First-principles data

substitutional W on Si sites at the (011) twin boundary of C54-TiSi2, one solute atom per 1.13 nm², with a the shortest axis and c the longest / r2SCAN (remark: not checked against measurements) / minimum segregation energy over all sites, relative to a substitutional site in bulk TiSi2 (negative if bound): -0.32 eV